DFT results

[r2SCAN+rVV10 shifted to the HSE06 gap] CdIn6Cl8 in R-3, No. 148: ordinary refractive index at 589 nm = 2.33, index of refraction along c at a wavelength of 589 nm = 2.46
[r2SCAN + spin-orbit coupling] Sr3SnAt2 in Immm, No. 71: spin splitting of the valence band = 0.00 meV, VB spin-splitting coefficient α = 0.00 eV Å, conduction-electron spin splitting = 0.00 meV, spin-splitting coefficient αCB = 0.00 eV Å
[r²SCAN] La2Au4AlGe3 in P-4m2, No. 115: heat of formation = -0.71 eV atom⁻¹
[r²SCAN] Th3Pt4Al4 in Immm, No. 71: thorium 6d density of states at the Fermi energy per eV per thorium atom = 0.93, thorium 5f density of states at the Fermi energy per eV per thorium atom = 0.25, platinum 5d density of states at the Fermi energy per eV per platinum atom = 0.15, aluminum 3p density of states at the Fermi energy per eV per aluminum atom = 0.31
[r2SCAN+rVV10] magnesium telluride (MgTe) in Pmmn, No. 59: density of states effective mass for electrons = 0.24 m₀, conduction-band effective DOS at room temperature = 2.9e+18 per cm³, ΔE to next CB = 0.07 eV, hole eff. mass = 0.95 m₀, mdh* = 1.7 m₀, effective DOS Nv (T = 300 K) = 5.5e+19 per cm³
[r2SCAN+U] AgNiCrF6 in P-31c, No. 163: F 2p orbital occupancy per atom = 5.7, band center ε_2p − E_VBM of occupied F states = -4.61 eV
[r²SCAN] CaNb10O18 in Pc, No. 7: calcium electric field gradient (Vzz) = -2.46 ×10²¹ V/m², electric field gradient asymmetry η at the calcium nucleus = 0.35, Ca quadrupolar coupling constant CQ (absolute value) = 2.43 MHz, highest nuclear quadrupole resonance frequency of calcium = 0.514 MHz
[r²SCAN] Ca3Pd4Sb2 in C2/m, No. 12: mean Ca Bader volume = 14.5 Å^3, mean Pd Bader volume = 24.7 Å^3, mean Sb Bader volume = 30.6 Å^3
[r²SCAN] La6AgAu5 in Immm, No. 71: lightness (L*) = 84, a* = -9, CIELAB yellow-blue coordinate b* = 14, chroma (C*ab) = 17
[r2SCAN+rVV10] HfZrBi4 in P2/m, No. 10: Drude plasma frequency = 5.25 eV, rms band velocity at the Fermi level = 9.41 ×10⁵ m/s, product of resistivity and mean free path = 17.6 ×10⁻¹⁶ Ω m², minimum plasma frequency = 1.60 eV, ħω_p (max) = 6.42 eV, ρλ along the most favorable axis = 11.9 ×10⁻¹⁶ Ω m²
[HSE06] Ba5Os3O15Cl in P6_3cm, No. 185: calculated energy gap = 2.30 eV
[r²SCAN] FeCu3 in P4/mmm, No. 123: log-log slope of magnetic moment versus volume = 0.47, bulk modulus of elasticity = 160 GPa
[r²SCAN] SrCaPdAg in F-43m: unscreened Drude ħω_p = 5.16 eV, first (lowest) plasmon energy = 9.37 eV, −ε′/ε″ (633 nm) = 0.99, solar-weighted absorptance of an optically thick sample = 38 %, visible transmittance T_vis at a film thickness of 10 nm = 46 %, mean interband ε″ (800–2500 nm) = 13
[r2SCAN shifted to the HSE06 gap + spin-orbit coupling] CsNaMg2Bi2 in P4mm, No. 99: long-wavelength limit of the optical refractive index n∞ = 3.35, electronic contribution to the dielectric constant = 11.2, refractive index at 589 nm = 3.56, birefringence in the long-wavelength limit = 0.431, refractive-index anisotropy at 589 nm = 0.097, photon energy hν at the 1 per micron onset of direct absorption = 0.41 eV
[r²SCAN] Ca8Sn2Ge in C2/m: Sn 5s orbital occupancy per atom = 1.7, mean energy of the filled tin 5s states measured from the Fermi level = -7.35 eV, Sn 5p orbital occupancy per atom = 4.4, mean energy of the filled tin 5p states measured from the Fermi level = -1.91 eV, Ge 4s orbital occupancy per atom = 1.8, mean energy of the filled germanium 4s states measured from the Fermi level = -8.19 eV
[r2SCAN+rVV10] Bi3Te2Se in P-3m1: nearest-neighbour Bi–Bi distance = 3.02 Å, nearest-neighbour Bi–Te distance = 3.05 Å, nearest-neighbour Bi–Se distance = 3.09 Å